| formula | system | method | remark | result |
|---|---|---|---|---|
| SiO₂(0001) (α-quartz, 9.7 geminal SiOH/nm²) | etch step (*O)2SiF(OH) + HF(g) + NH3(g) → (*O)2SiF2 + H2O(g) + NH3(g) (HF replacing OH, with NH3 as the proton's relay), simulation cell of 1.44 nm² | HSE06-D3(BJ)//r2SCAN+rVV10 with a CCSD(T) cluster correction | not checked against measurements; a lower adsorbed state, with the proton already passed, may exist; a proton is already shared or passed in the adsorbed state | total adsorption energy of the two co-adsorbed reactants (negative for exothermic adsorption) -1.01 eV |
| amorphous InGaZnO4 (cooled at 3 K/ps) | O atom (neighbours Ga at 1.86 Å (which has 5 O), In at 2.10 Å (5 O), In at 2.10 Å (5 O); 2.57 Å from the defect) at an O vacancy (charge 0; the missing O was bonded to 3 In and 1 Zn; nearest metals In at 1.4 Å, In at 2.0 Å, In at 2.7 Å, Zn at 2.7 Å and Ga at 3.1 Å) | r²SCAN | not checked against measurements; a learned potential made the glass; it may ionize in a larger cell; with the core hole its sign may differ | initial-state chemical shift of the O 1s binding energy from its mean in the defect-free film -0.19 eV; defect-induced initial-state shift in the O 1s binding energy of the same atom 0.42 eV |